DFT results

a free-standing (101) film of 8 cation layers cut from polar orthorhombic (Pca21) ZrO2, polar axis c, with 3 × (O replaced by NH) on each face per 37 Å² cell; r²SCAN+rVV10 (remark: not checked against measurements; the bare film is only metastable; it may have no barrier to the lower form; sensitive to the arrangement of H; only metastable); ΔIP vs. bare film (bulk VBM reference, mean of both surfaces) -0.92 eV
slab model of the tetragonal HfO2 (101) surface (P42/nmc, free-standing, 5 cation layers), Miller indices referred to a 3.6 × 3.6 × 5.2 Å cell, 3 H2O adsorbed per 45 Å² surface cell on each side; r²SCAN+rVV10 (remark: not checked against measurements; the bare film is only metastable; it may have no barrier to the lower form; sensitive to the arrangement of H; only metastable); ΔIP vs. bare film (bulk VBM reference, mean of both surfaces) -1.26 eV